Q: What does r2SCAN+U give for rhombohedral Cs2ZnNiF6 (R-3m)?
A: The conduction-band effective mass parallel to the ab plane is 11 m₀.

Q: What does r²SCAN give for orthorhombic MgGaRhO4 (Imma)?
A: The nearest-neighbour bond length d(Ga–O) is 1.84 angstrom, the nearest-neighbour bond length d(Mg–O) is 2.04 angstrom and the nearest-neighbour bond length d(Rh–O) is 2.05 angstrom.

Task: estimate the r2SCAN+rVV10 result for monoclinic Rb2CeAcTe4 (P2/m).
Answer: energy above the hull (EAH) 4 meV atom⁻¹, crystal binding energy relative to isolated atoms 4.19 eV/atom, crystal density 5.26 g/cm3 and formation energy E_f calculated with spin–orbit coupling (SOC) -1.702 eV/atom

Q: What does r2SCAN+rVV10 give for Y6MnBi2 (P-62m)?
A: The log-log slope of magnetic moment versus volume is 0.55 and the bulk modulus of elasticity is 55.8 GPa.